Calculated properties

Task: estimate the HSE06 on r2SCAN geometries result for an O atom (bonded to 3 Ga at 1.87 to 1.97 Å) in amorphous form of Ga$_2$O$_3$ (melt-quench model no. 8, without defects) (remark: such values missed their lab check; a learned potential made the glass).
Answer: ¹⁷O C_Q 5.74 MHz

Task: estimate the DD-PBE0 on HSE06 geometries result for the Ga$_\text{In}$–Ga$_\text{In}$ pair in bixbyite indium oxide (charge +1, spin 1/2, on the In site with 6 O at a mean 2.18 Å and the In site with 6 O at a mean 2.19 Å, about C1 symmetry, nucleus: O with 1 Ga at 2.08 Å and 2 In at 2.19 to 2.31 Å, with the most spin).
Answer: ¹⁷O hyperfine coupling (A$_{xx}$ + A$_{yy}$ + A$_{zz}$)/3 -47.4 MHz, anisotropic part b of the ¹⁷O hyperfine interaction (A∥ = a$_{iso}$ + 2b) -124 MHz, e²qQ/h for ¹⁷O -13.0 MHz and ∫(ρ↑ − ρ↓) dV over the atom's Voronoi cell 0.828 electrons

Task: estimate the r2SCAN + transition-state theory with a kT/h prefactor result for a regular O atom near the interface of SiO2 on 4H-SiC(1-100) (2.0 Å into the amorphous SiO2 from interface 1, total charge +1, reaction: among the atoms of H in a bond of the channel, a step that breaks C-H and forms O-H) (remark: one path at one site in one model; a more direct path may be much lower; the products have a lower arrangement; not checked against measurements).
Answer: log10 of the ZPE-corrected reverse rate constant in s⁻¹ at 125 °C -3.5 and log10 of the ZPE-corrected reverse rate constant in s⁻¹ at 400 °C 3.4

Q: What does PBEsol on r2SCAN geometries give for an extra Y atom in phosphosilicate glass with one P to eight Si (defect charge +2, E$_F$ at mid-gap, mean over cells (lowest-energy site in each)) (remark: not checked against measurements; the glass is a bond-switching model; charge or spin leaves the guest in some cells; an electronic state is unsure)?
A: The solution energy relative to bulk Y is -0.77 eV and the solution energy relative to a free Y atom is -5.39 eV.